DFT results

We ran r2SCAN on FrH (No. 225) and found that its density is 5.41 g/cm³ and its energy above competing phases is -59 meV/atom. When Ca2OBr2 (No. 11) is calculated with r2SCAN, the density is 3.24 g/cm³, the energy above competing phases is 20 meV/atom and the cohesive energy is 4.59 eV/atom.